DFT results

Compound  Symmetry  Case  Theory  Calculated energy gap [eV]
CoPd$_2$IrGe$_8$  C2  at 9 gigapascals  MS-PBEl  0.00